When the Mössbauer hyperfine parameters of 189Os in tetragonal Co1 Os1 P2 Rb1 (No. 119) is calculated with r2SCAN, the isomer shift against a source of ¹⁸⁹Ir (Os) is -0.27 mm/s, the quadrupole coupling (Os) is 13.06 mm/s, the field gradient Vzz (Os) is 18.3 ×10²¹ V/m² and the field gradient's asymmetry (Os) is 0.00.
When the Mössbauer hyperfine parameters of 189Os in orthorhombic Ba1 Os2 Si2 (No. 70) is calculated with r2SCAN, the isomer shift against a source of ¹⁸⁹Ir (Os) is -0.23 mm/s, the quadrupole coupling (Os) is 19.82 mm/s, the field gradient Vzz (Os) is 27.8 ×10²¹ V/m² and the field gradient's asymmetry (Os) is 0.40.
When the Mössbauer hyperfine parameters of 189Os in tetragonal Eu1 Os1 Rh1 Si2 (No. 119) is calculated with r2SCAN, the isomer shift against a source of ¹⁸⁹Ir (Os) is 0.08 mm/s, the quadrupole coupling (Os) is 6.75 mm/s, the field gradient Vzz (Os) is 9.47 ×10²¹ V/m² and the field gradient's asymmetry (Os) is 0.00.
We ran r2SCAN on the Mössbauer hyperfine parameters of 189Os in orthorhombic C4 Os1 Sc3 (No. 71) and found that its isomer shift against a source of ¹⁸⁹Ir (Os) is -0.05 mm/s, its quadrupole coupling (Os) is 30.15 mm/s, its field gradient Vzz (Os) is 42.3 ×10²¹ V/m² and its field gradient's asymmetry (Os) is 0.21.
When the Mössbauer hyperfine parameters of 189Os in orthorhombic B2 Os1 W2 (No. 58) is calculated with r2SCAN, the isomer shift against a source of ¹⁸⁹Ir (Os) is 0.00 mm/s, the quadrupole coupling (Os) is 12.98 mm/s, the field gradient Vzz (Os) is 18.2 ×10²¹ V/m² and the field gradient's asymmetry (Os) is 0.58.